Calculated properties

Within PET-MAD-S 1.6 (machine-learned potential), ilmenite sodium antimonate (10-11) (18.0 Å film) is found to have a surface energy of 1.18 J/m2.

Within PBE+D3(BJ), a neutral sulfur vacancy defect (VS) (site 1 of 4) in ordered SbSBr0.25I0.75 in Pm, no. 6 (24-atom cell) is found to have a mean outward shift of the defect site's first shell of neighbours of -0.164 Å and a largest shift of a host atom of 0.462 Å.

In experiments on SrF2 (Fm-3m), the static permittivity is 6.5 (300 K, 500 Hz to 100 GHz). Within GGA-PBEsol, cubic strontium fluoride is found to have a static dielectric constant of 7.1.

Within PBE+D3(BJ), ZrTe5 in Cmcm is found to have a volume of 31.9 Å³/atom.